DFT results

Ge₃Bi₃Sb₂AsSe₁₂, 2D slab; SevenNet-l3i5+D3(BJ) (machine-learned potential) (remark: doubtful: the cell and its end members may not have kept one structure); mixing enthalpy ΔH_mix with respect to GeBiSbSe₄ and GeBiAsSe₄ in the same 2D structure -4.333 meV atom⁻¹
Ge3Bi3SbAs2Se12, sheet; DFT (PBEsol) (remark: doubtful: it includes the strain energy of another functional's geometry); mixing enthalpy ΔH_mix with respect to GeBiSbSe₄ and GeBiAsSe₄ in the same 2D structure 2.606 meV atom⁻¹